Ga2S3 in P-3m1, #164 was studied in PBE0, where its calculated E_gap equals 1.59 eV. When Ga2S3 (Cc) is measured, the band gap is 2.8 eV.